Simulation summary

| Compound | Symmetry | Case | Theory | Remark | Result | measured |
|---|---|---|---|---|---|---|
| MgBe3O4 | P3m1 | - | SevenNet-l3i5 (machine-learned potential) | - | compression modulus 171 GPa | - |
| RhCo4 | Immm, no. 71 | - | PBE | - | density of states N(E) averaged over approximately E_F ± 0.4 eV 1.259 states/eV per atom; spin polarization P close to the Fermi level -37.98 %; highest spin moment of any atom 1.744 μ_B | - |
| WVS3Se | P3m1, no. 156 | neutral sulfur-on-tungsten antisite defect, periodic cell with 24 atoms | HSE06 | - | net spin magnetization integrated over the cell 2.875 μ_B; highest spin moment of any atom 1.013 μ_B | - |
| CsGaS2-mC16 | - | (001) facet, 13.8 Å thin film | PBEsol+D3 | - | ionization energy 5.0 eV | - |
| KCrS2 | R-3m, no. 166 | (11-20) facet, 5.4 Å thin film | PBEsol | - | net magnetic moment μ 0.5 Bohr magnetons per atom | - |
| HfMoC2 | P-3m1, no. 164 | substitutional niobium on the hafnium site, sublattice concentration 1/9 | PBE | - | substitution energy E_sub 0.5 eV | - |
| Al2NP | R3m, no. 160 | substitutional carbon on the phosphorus site, sublattice concentration 1/7 | PBE | - | unit-cell edge length a 3.418 angstrom; unit cell dimension c 17.32 angstrom; mean distance between the dopant and its 4 nearest neighbours 1.954 angstrom; relative change in volume per atom -4.593 % | - |
| V2NbTa2C5 | Immm, no. 71 | (010) facet, 4.4 Å thin film | PBE | - | E_vac − E_F 3.5 eV | - |
| InSb3Se3Te3 | - | neutral tellurium-on-selenium antisite defect (site 1 of 3) in a sheet, periodic cell with 20 atoms | PBEsol | - | z_max − z_min of the atomic positions 7.248 angstrom; mean outward NN displacement Δr around the defect 0.032 angstrom; largest displacement of a host atom 0.044 angstrom | - |
| RbBr | - | (001) film, about 10 Å thick, with K for the outermost Rb | rSCAN | - | ionization energy 6.4 eV | - |
| InAlO3 | P63/mmc, no. 194 | - | PET-MAD-S 1.6+D3(BJ) (machine-learned potential) | - | volume 11 Å^3/atom | - |
| TiMoN2 | P-3m1 | - | LDA | doubtful: it includes the strain energy of another functional's geometry | formation enthalpy -1.6 eV atom⁻¹ | - |
| NbWS4 | P-6m2 | - | rVV10 | doubtful | density of states N(E) averaged over approximately E_F ± 0.4 eV 0.374 states/eV per atom | - |
| Sn3Ge | P3m1 | - | LDA | doubtful: it includes the strain energy of another functional's geometry | formation enthalpy 0.1 eV atom⁻¹ | - |
| MgTiO3 | C2/m, no. 12 | - | PBE | - | unit-cell edge length a 12.60 angstrom; b lattice parameter 3.054 angstrom; unit cell dimension c 6.144 angstrom; crystal density 3.502 g cm⁻³; mean nearest-neighbor separation 1.904 angstrom; β angle of the conventional unit cell 105.4 deg | MgTiO3 (hexagonal, R-3): density = 3.85 g/cm³ (298 K) |
| Mg2CdZnO4 | R3m, no. 160 | - | MACE-MPA-0+D3(BJ) (machine-learned potential) | - | formation enthalpy -2.1 eV atom⁻¹ | - |